Calculated properties

## G-phase Ti₆Co₇Al₁₆, iridium incorporated on the cobalt sublattice (Ir(Co)) (site 1 of 2), 1 in 7
rMS-RPBEl results
DOS near E_F (about ±0.4 eV): 0.721 states/eV per atom